PBE run on Zr2Co2PSb [R3m] finished: bulk modulus = 148 GPa
SevenNet-0 (machine-learned potential) run on C2 Si1 W1 [P3m1] finished: bulk modulus = 230 GPa
MACE-MPA-0 (machine-learned potential) run on SrMgS2 [P4/mmm] finished: bulk modulus = 56 GPa
SevenNet-l3i5+D3(BJ) (machine-learned potential) run on Ga3 In2 N5 [R3m] finished: bulk modulus = 154 GPa